Simulation summary

hexagonal Ag$_3$Cu$_3$Sn$_2$ (P-6m2) / r²SCAN / bulk modulus B$_0$: 102 GPa